[PBE] Zn₄Pt₄InMg₃ [Pmm2] (remark: doubtful: it includes the strain energy of another functional's geometry): energy of mixing from MgPtZn and InPtZn in the Imma structure = -15.39 meV/atom